DFT results

monoclinic Cs20Li2Cu8GeNb8MoTe40 [C2, No. 5] was studied in r2SCAN, where its energy of formation equals -0.84 eV per atom. triclinic LiVMoO6 [P-1, No. 2] (elements: metals) was studied in r2SCAN, where its energy of the cheapest swap of two unlike atoms equals 0.23 eV. Within r2SCAN, tetragonal BaCo2P4 [I4/mmm, No. 139] (remark: the magnetic order is undecided) is found to have a largest atomic moment of 0.64 μB, a magnetisation of 0.00 T, a size of the spin polarisation at Fermi level of 0.00 % and a lead of parallel spins over the best other order of -3.4 meV per magnetic atom. Within PBEsol, RbCa8Ga9Ta2WSi6O42 [C2] is found to have an energy of formation of -2.64 eV per atom.